1. CH3CH(CH3)CH2C(CH3)CH3 adsorbed on Ru(0001): rev-vdW-DF2 shortest C–Ru bond length between adsorbate and surface 2.19 Å, shortest H–Ru bond length between adsorbate and surface 1.99 Å, longest C-C bond length in the adsorbate 1.54 Å